DFT results

Sc7MnY8O24(02-3) surface (P-1, #2) / r2SCAN / surface formation energy: 1.33 J/m²
Bi2Ag2Sr(103) surface (P4/nmm, #129) / r2SCAN+rVV10 / surface formation energy: 0.67 J/m²